Within HSE06, selenium ad-atom on a single freestanding sheet of 2H-phase WS2 is found to have a most stable charge state for EF at midgap of 0.00 e and an only stable charge state of 0.00 e.